Simulation summary

monoclinic hafnium dioxide (#14), Y substituting for Hf complexed with C substituting for O, charge +2, spin 1/2, on the O site with 3 Hf at a mean 2.08 Å, about C1 symmetry, nucleus: Hf with 7 O at 2.09 to 2.20 Å, 2.92 Å from the atom with the most spin | r²SCAN on HSE06 geometries | site spin magnetisation (Voronoi-cell integration) 0.011 electrons
vacancy-compensated Lu-doped Hf0.5Zr0.5O2 (monoclinic, P21/c) with 6.25% Lu on cation sites and 1.56% vacancies on O sites, clamped to the polar phase's (001) plane at 0% biaxial strain, in its own lowest orientation, one quasi-random Hf15Zr15Lu2O63 cell | HSE06 on r²SCAN+rVV10 geometries (remark: not checked against measurements) | calculated band gap (counting any defect levels) 5.0 eV
(0001) face of β-Si3N4 (6.0 OH + 6.0 NH per nm²) after adsorption of 2.7 HCl per nm², removal of one surface atom as NH3(g), 1.50 nm² cell | HSE06//r²SCAN+rVV10 (remark: not checked against measurements; a rebuilt layer, which a real surface needn't reach; an upper bound; the starting surface has a lower form) | ΔE_removal at the most favorable site found, with any ligands drawn from the surface 1.09 eV
H-covered Ge(110) with one adatom bound to each topmost Ge, etch step F2(g) → F (on a further Ge) + F (on a further H), with the surface's Ge-Ge and Ge-H parted, which frees HF, with the surface's Ge-Ge formed (the first reaction of F2 near the Ge-Ge back bond of (*Ge)(*GeH)GeF2; once the site has reacted with 1 HF), 1.36 nm² cell | transition-state theory on HSE06-D3(BJ)//r²SCAN+rVV10 (remark: r2SCAN+rVV10 missed its lab check on barriers; another bond may react more easily; its electronic state is in doubt; the saddle may be that of another motion) | log₁₀ of the barrier-crossing rate (s⁻¹ per free site) from the gas phase at 25 °C and 1 Torr 4.3 | log₁₀ of the barrier-crossing rate (s⁻¹ per free site) from the gas phase at 250 °C and 1 Torr 4.2 | log₁₀ of the barrier-crossing rate (s⁻¹ per free site) from the gas phase at 600 °C and 1 Torr 4.3
hydroxyl-terminated wurtzite ZnO(0001) with bridging OH at a surface density of 5.6 nm⁻², N atom (in NH2; bonded to 2 H, and to 2 Zn of the surface) of the adsorbed product of the step OH* + NH3 → NH2* + H2O, coverage 0.92 per nm² | PBEsol ΔSCF on r²SCAN+rVV10 geometries (remark: the slab has an unscreened polarization field; the slab's own field lowers the top's lines by roughly 0.2 eV against the substrate's; the product may have lower forms) | N 1s core ionization energy (relative to the vacuum level of the surface with no adsorbate, calibrated using one experimental peak) 401.35 eV
cubic Au (gold) (#225), freestanding 0.71 nm (111) film, 3 atomic layers, with 6.8 Cl atoms/nm² adsorbed in an ordered layer on the top face, 300 K, current along [1-21] | RPBE on rescaled r²SCAN geometries (remark: not checked against measurements; the adsorbed atoms are so close that they probably repel and overlap) | width-normalized ballistic conductance at ΔEF = -0.2 eV 6.98 G₀/nm | width-normalized ballistic conductance at ΔEF = -0.1 eV 7.29 G₀/nm | width-normalized ballistic conductance at ΔEF = +0.1 eV 6.61 G₀/nm | width-normalized ballistic conductance at ΔEF = +0.2 eV 6.63 G₀/nm
wurtzite gallium(III) nitride (#186), Ge substituting for Ga complexed with Fe substituting for Ga, charge 0, spin 2, about C1 symmetry, nucleus: Ga with 4 N at 1.92 to 1.96 Å, 3.15 Å from the atom with the most spin, the lower in isotropic coupling's size of 2 such | HSE06 (remark: the isotropic part lacks core polarization) | gallium-69 contact hyperfine constant 9.69 MHz | ⁶⁹Ga anisotropic hyperfine parameter b (A∥ = a + 2b) 0.72 MHz
WSSe/WSSe bilayer whose lower layer has its Se side up and upper layer its Se side down (S-W-Se then Se-W-S from the bottom), sliding from AbA BcB to AbA CaC, under a vertical pressure of 2 GPa, sites lettered from the bottom, anions in capitals | optB86b-vdW (remark: the same calculation in r2SCAN+rVV10 missed its lab check; sensitive to the choice of valence shells) | Frenkel–Kontorova width of a shear-type domain wall 3.26 nm
amorphous phase of In-Ga-Zn-O with 3:1:1 cation stoichiometry, Zn atom (bonded to 4 O at 1.89 to 2.10 Å), defect-free, quenched sample 5 | LAK on r²SCAN geometries (remark: such values missed their lab check; a learned potential made the glass; the sign means little, as η is near 1) | electric quadrupole interaction constant C_Q(⁶⁷Zn) 31.5 MHz
amorphous indium-zinc oxide (1:5 In:Zn), O atom (bonded to 1 In and 2 Zn; 1.55 Å from the defect) at interstitial H (charge -1; as a hydroxyl; nearest metals Zn at 2.4 Å, Zn at 2.6 Å, Zn at 2.7 Å, Zn at 2.9 Å and Zn at 3.0 Å) | LAK on r²SCAN geometries (remark: such values missed their lab check; a learned potential made the glass; it may ionize in a larger cell; metals trap two of the electrons, and in HSE06 such forms are almost never as stable as charge +1) | ¹⁷O quadrupole coupling constant (C_Q) 2.80 MHz
NH-precovered Ir(111) (5.6 NH per nm²) with adsorbed Ir(CH2CHCH2)(CO)3, 1.61 nm² cell | RPBE//rev-vdW-DF2 (remark: the same calculation in rev-vdW-DF2 missed its lab check on clean surfaces; a bond is so stretched that an adsorbate may be little more than its pieces; a ligand is bound by another atom than usual; the layer rearranges into a higher form than its reference, and a lower one may exist; an adsorbed state may be short-lived; it may split as it lands; the layer has a lower arrangement that the search missed; the search may have missed a lower arrangement of the layer) | weakening of adsorption relative to the clean surface (positive if weaker) 1.34 eV
monoclinic zirconium oxide, Sc substituting for Zr, charge +1, spin 1, about C1 symmetry, nucleus: O with 1 Sc at 2.16 Å and 2 Zr at 2.19 to 2.26 Å, with the most spin | PBEsol on HSE06 geometries (remark: a lower, rearranged state exists) | a_iso(¹⁷O) -10.4 MHz | ¹⁷O dipolar hyperfine coupling T (A∥ = a_iso + 2T) -41.3 MHz | e²qQ/h for ¹⁷O -9.23 MHz | site spin magnetisation (Voronoi-cell integration) 0.566 electrons
aqueous Si–Br bond breaking by H2O with HF as promoter in Si(SiH3)3–Br (cluster model for Si following halogen-based etching), 3 further explicit waters, etchant at 1 mol/L, associative path | PBE0-D3(BJ)/SMD//B3LYP-D4 (remark: this method missed its lab check; another of the molecules may react from a side branch more easily; rough, as its top isn't a saddle) | Gibbs energy of activation at 25 °C taken as the largest increase from the reactants or any preceding minimum 39.3 kJ/mol | log10 of the reaction rate per bond in 1/s from the Eyring equation at 25 °C with 1 M etchant 5.9
V_As centre in the near-interface region of Al2O3 on cation-terminated In0.5Ga0.5As(001), 4.9 Å into the In0.5Ga0.5As from interface 1, the upper cation-terminated (001) face of In0.5Ga0.5As against Al2O3, at a site bonded to 2 Ga + 2 In | TASK (remark: one site in one model; one charge is only metastable; includes a wider rearrangement of the stack; the same calculation in HSE06 missed its lab check) | ε(-1/-2) − E_VBM, In0.5Ga0.5As 1.02 eV
sinoite (disilicon dinitride oxide), P substituting for Si complexed with F substituting for O, charge -1, spin 1/2, about C1 symmetry, nucleus: Si with 1 O at 1.62 Å, 3 N at 1.71 to 1.74 Å and 1 P at 2.49 Å, 2.49 Å from the atom with the most spin | HSE06 (remark: this charge is never the stable one; the isotropic part lacks core polarization) | ²⁹Si principal hyperfine coupling constant (smallest in magnitude) -8.04 MHz | ²⁹Si A-tensor principal component of second-largest magnitude 11.6 MHz | silicon-29 hyperfine interaction along the principal axis of strongest coupling 12.3 MHz
bare Ga2O3(010) in its β phase, ordered monolayer of the sulfonic acid C12H26O3S (R-SO3H → RSO3* + H*, R = dodecyl, H* on a surface anion), 4.37 molecules per nm², 3 per cell | rev-vdW-DF2 | number of gauche dihedrals in the tail chains 0 per cell | average number of bonds anchoring the adsorbate to the surface 1.33 per molecule | mean d(O_mol–Ga_surf) 1.97 Å
orthorhombic HfSi2 (hafnium disilicide) (#63), (110) facet, C49 structure, axes c < a < b, 17.7 Å slab, cut between atomic planes 0.70 Å apart, with Si outermost on both sides, reconstructed in a cell of 3.64 × 15.05 Å, on one of the slab's two faces, for the Hf atom 0.76 Å below the outermost atom | r2SCAN (remark: r2SCAN probably overstates the clean faces' magnetism; may depend on the slab's thickness; the slab may have begun to change phase, so it may depend on the thickness) | net Bader charge 1.23 e | minimum Hf-Si distance 2.609 Å | atomic magnetic moment 0.27 Bohr magnetons
A-type lanthanum(III) oxide, Si substituting for La complexed with N substituting for O, charge +3, spin 1/2, on the O site with 4 La at a mean 2.39 Å, about C1 symmetry, nucleus: O with 1 N at 1.36 Å and 4 La at 2.71 to 3.03 Å, 1.36 Å from the atom with the most spin | HSE06 | smallest-magnitude principal value of the ¹⁷O hyperfine tensor 18.5 MHz | intermediate-magnitude principal value of the ¹⁷O hyperfine tensor 22.3 MHz | principal component of A(¹⁷O) with the largest absolute value -127 MHz | core-polarisation term of the isotropic ¹⁷O HFCC 40.0 MHz
antipolar o-HfO2 (Pbca) with 6.25% of cation sites occupied by Mg and 6.25% by W, stress-free, one quasi-random Hf28Mg2W2O64 cell | HSE06 on r²SCAN+rVV10 geometries (remark: not checked against measurements) | calculated band gap (counting any defect levels) 4.0 eV
an O vacancy with added N near the interface of amorphous SiO2 on amorphous InGaZnO4, 0.8 Å into the amorphous InGaZnO4 from interface 1 | r2SCAN (remark: one site in one model; a metastable level in HSE06; the glass itself may hold the carrier; includes a wider rearrangement of the stack; an unsure charge correction; the same calculation in HSE06 missed its lab check) | (+4/+3) charge transition level above the VBM of amorphous InGaZnO4 1.17 eV
quartz (silicon dioxide) (#154), Ir substituting for Si, charge -1, spin 1, about C2 symmetry, nucleus: Si with 4 O at 1.60 to 1.63 Å, 3.03 Å from the atom with the most spin, mean of 2 alike | DD-PBE0 on HSE06 geometries (remark: the isotropic part lacks core polarization) | Si-29 contact hyperfine constant 0.60 MHz | ²⁹Si anisotropic HFCC A_aniso (A∥ = A_iso + 2A_aniso) -0.81 MHz
cubic MgO (magnesia) (#225), Co substituting for Mg, net spin 1 μB at charge +2 and 0 μB at charge +1 | HISS (remark: the spin is unsure; such values missed their lab check) | emission bandwidth at 0 K for electron capture by a center of charge +2 0.68 eV
rutile TiO2/SnO2 (101) superlattice, 1 and 3 cation planes in turn, stress-free, space group Pc, the ideal rutile cell's axes | PBEsol on r²SCAN+rVV10 geometries (remark: not checked against measurements) | a-axis Born effective charge averaged over the Ti atoms 5.48 e | mean Born effective charge Z*bb of Ti 5.93 e | average Born effective charge of Ti along the c axis 5.68 e | a-axis Born effective charge averaged over the Sn atoms 4.19 e | mean Born effective charge Z*bb of Sn 4.16 e | average Born effective charge of Sn along the c axis 4.89 e
superlattice of alternating (111) layers of rock-salt MgO and ZnO, 3 and 1 cation planes in turn, stress-free, space group R-3m | r²SCAN+rVV10 (remark: not checked against measurements) | Zn effective coordination number 6 | maximum zinc offset with respect to its site in the ideal structure 0.00 Å | maximum oxygen offset with respect to its site in the ideal structure 0.04 Å
amorphous phase of In-Ga-Zn-O with 1:3:2 cation stoichiometry, O atom (neighbours Ga at 1.87 Å (which has 4 O), Ga at 1.89 Å (4 O), Zn at 2.10 Å (4 O); 2.52 Å from the defect) at an O vacancy with one H 3.9 Å away (charge -1; as H on metal; the missing O was bonded to 2 Ga and 1 Zn; the metals nearest to the vacant site are Zn at 1.2 Å, Ga at 1.8 Å, Ga at 2.2 Å, Zn at 3.1 Å and Zn at 3.6 Å) | HSE06 on r²SCAN geometries (remark: such values missed their lab check; a learned potential made the glass; metals trap two of the electrons, and in HSE06 such forms are almost never as stable as charge +1; includes a lasting rearrangement of the glass) | ¹⁷O quadrupole coupling constant (C_Q) 6.49 MHz | electric-field-gradient (EFG) asymmetry η 0.71
the reaction Mo((CH3)3CN)2* → Mo((CH3)3CN)* + (CH3)3CN* on Si-terminated Mo5Si3(110) | rev-vdW-DF2 (remark: this method puts whole depositions too far uphill) | reaction energy with each species adsorbed separately -0.21 eV
Ti2N (P42/mnm), Bi migration by the vacancy mechanism, on Ti's site, paired with a vacancy of Ti | RPBE on r²SCAN geometries (remark: the same calculation in r2SCAN missed its lab check) | extrinsic diffusion activation energy (fixed vacancy concentration) 0.32 eV
clean Co(0001), band of the bend of NH bonded to C and two Co (mixed with the bend of CH bonded to two C; the highest in wavenumber of 3 such; one mode per cell) at the reacting site after the step aniline → NHPh* + H* (aniline dissociates at a bond to H), 0.8 nm² cell | r²SCAN+rVV10 (remark: such values missed their lab check in r2SCAN+rVV10; the product may have lower forms) | harmonic wavenumber 1155 cm^-1
Zr diffusion along the coincidence interface of Cu(111) with Al-terminated α-Al2O3(0001), matched at 13:4 surface cells, rotated by 13.9°, Al2O3 strained by -4.2% and -4.2% | PBEsol (remark: the same calculation in r2SCAN missed its lab check; an idealized interface; metastable, as the host can rebuild around the defect; the cell's two interfaces act on each other across the thin layer) | relative energy of the Zr interstitial or interstitialcy, referenced to the most stable Zr state there 1.36 eV
amorphous phase of In-Ga-Zn-O with 3:2:1 cation stoichiometry, In atom (bonded to 6 O at 2.07 to 2.43 Å), defect-free, quenched sample 8 | r²SCAN with semicore states (remark: such values missed their lab check, which had only other elements; a learned potential made the glass) | indium-115 quadrupolar coupling C_Q 209 MHz
the aqueous oxidation of the Si-Ge bond of SiH2(GeH3)-GeH3 (a cluster model of SiGe) by Br2, 3 further explicit waters, etchant at 1 mol/L, one-step oxidation | LC-ωPBE-D3(BJ)/SMD//B3LYP-D4 (remark: this method missed its lab check) | ΔG(separated reactants → reactant complex) at 25 °C 43.0 kJ/mol | Gibbs energy of the transition state relative to the separated reactants (Si-O forms, Ge-Br forms, Si-Ge breaks, Br-Br breaks and H transfer, 25 °C) 116.9 kJ/mol | ΔG(separated reactants → product complex) at 25 °C -246.1 kJ/mol
near-interface Ge dangling bond backed by three Ge, GeO2 on Ge(110), 0.7 Å into the Ge from interface 2 | HSE06 (remark: one site in one model) | M_tot (spin) for charge state +1 0.00 Bohr magnetons | nearest-neighbor distance of the Ge atom, to Ge, charge state +1 2.418 Å | IAO charge on the germanium atom (q = +1) 0.18 e